DFT results

With r2SCAN+rVV10, we obtain for the etch step (*O)3Si(OH) + H2O(g) + H2O(g) → (*O)2Si(OH)2 + *OH + H2O(g) (H2O breaking the Si-O back bond, with a second H2O as the proton's relay) on α-cristobalite SiO2(101) with 4.9 single silanols per nm² (1.63 nm² cell) a Bader charge of the reacting Si atom at the transition state of 3.35 e. With r2SCAN+rVV10, we obtain for the etch step (*N)2(*NH)Si(SH) + HF(g) → (*N)2(*NH)SiF + H2S(g) (HF replacing SH) on NH₂/NH-terminated β-Si₃N₄(0001) (6.0 NH₂/nm², 6.0 NH/nm²) (1.50 nm² cell) (remark: charges from the smooth valence density) a Bader charge of the reacting Si atom at the transition state of 2.99 e, a Bader charge of the reacting S atom at the transition state of -0.03 e, a Bader charge of the reacting F atom at the transition state of -0.84 e and a Bader charge of the reacting H atom at the transition state of 0.06 e.